Calculated properties

Calculations on CHCCCHCCHO* dissociation to CHCCCHCCO* + H* at the (100) surface of iridium with rev-vdW-DF2 yield a C-H distance in the transition state (breaking bond) of 1.45 Å, a magnitude of the transition state's imaginary frequency (rigid slab) of 183 cm-1, a net Bader charge on the adsorbate in the transition state of -0.74 e and a zero-point correction to the forward barrier of -0.18 eV. With rev-vdW-DF2, we obtain for the bond-breaking step that turns adsorbed CH2CHCHC into adsorbed CHCHCHC plus hydrogen adatom on Al/Ru-terminated RuAl(110) a C-H distance in the transition state (breaking bond) of 1.52 Å, a magnitude of the transition state's imaginary frequency (rigid slab) of 800 cm-1, a net Bader charge on the adsorbate in the transition state of -1.20 e and a zero-point correction to the forward barrier of -0.15 eV. With rev-vdW-DF2, we obtain for the reaction chd* → cyclo[CH2CHCHCHCHCH]* + H* on Ru(0001) precovered with 1.3 hfac per nm² (1.59 nm² cell, chd: 1,3-cyclohexadiene, hfac: hexafluoroacetylacetonate) a C-H distance in the transition state (breaking bond) of 1.39 Å, a magnitude of the transition state's imaginary frequency (rigid slab) of 572 cm-1 and a net Bader charge on the adsorbate in the transition state of -0.19 e. Calculations on the dissociation step cyclo[CH2CHCHCHCHCH]_ads → C6H6_ads + H_ads on the Pt(111) slab with rev-vdW-DF2 yield a C-H distance in the transition state (breaking bond) of 1.56 Å, a magnitude of the transition state's imaginary frequency (rigid slab) of 836 cm-1, a net Bader charge on the adsorbate in the transition state of 0.26 e and a zero-point correction to the forward barrier of -0.14 eV. Calculations on CH2C* dissociating to CHC* + H* on Al/Cu-terminated η2-CuAl(001) (b < c < a) with rev-vdW-DF2 yield a C-H distance in the transition state (breaking bond) of 1.54 Å, a magnitude of the transition state's imaginary frequency (rigid slab) of 819 cm-1, a net Bader charge on the adsorbate in the transition state of -1.59 e and a zero-point correction to the forward barrier of -0.19 eV. With rev-vdW-DF2, we obtain for H loss from adsorbed Ni(CH2CHCH2)2 to give Ni(CH2CHCH2)(CH2CHCH)* and H* on the Al/Ni termination of NiAl(110) after preadsorption of 2.1 CH3CH(CH2)CH3/nm² (surface cell area 0.94 nm²) a C-H distance in the transition state (breaking bond) of 1.72 Å, a magnitude of the transition state's imaginary frequency (rigid slab) of 800 cm-1, a net Bader charge on the adsorbate in the transition state of -1.12 e and a zero-point correction to the forward barrier of -0.14 eV. With rev-vdW-DF2, we obtain for the reaction MoO2(acac)2* → MoO2(CH3C(O)CHC(CH2)O)(acac)* + H* on Mo(321) precovered with 5.4 CO per nm² (1.67 nm² cell, acac: acetylacetonate) (remark: the surface itself rearranges; the layer rearranges into a higher form than its reference, and a lower one may exist) a C-H distance in the transition state (breaking bond) of 1.62 Å, a magnitude of the transition state's imaginary frequency (rigid slab) of 804 cm-1, a net Bader charge on the adsorbate in the transition state of -2.01 e and a zero-point correction to the forward barrier of -0.04 eV. With rev-vdW-DF2, we obtain for hydrogen loss from adsorbed (CH3)3CNH2 ((CH3)3CNH2* → CH3C(CH2)(CH3)NH2* + H*) on the Rh(111) slab carrying 1.9 preadsorbed C5H4Me groups per nm² (surface cell area 1.57 nm²) a C-H distance in the transition state (breaking bond) of 1.54 Å, a magnitude of the transition state's imaginary frequency (rigid slab) of 953 cm-1, a net Bader charge on the adsorbate in the transition state of 0.05 e and a zero-point correction to the forward barrier of -0.15 eV. Calculations on the reaction Ti(N(CH3)2)2* → Ti(CH3NCH2)(N(CH3)2)* + H* on Si/Ti-terminated Ti5Si3(0001) with rev-vdW-DF2 (remark: the program warned about an electronic state) yield a C-H distance in the transition state (breaking bond) of 1.41 Å, a magnitude of the transition state's imaginary frequency (rigid slab) of 622 cm-1, a net Bader charge on the adsorbate in the transition state of -0.20 e and a zero-point correction to the forward barrier of -0.09 eV.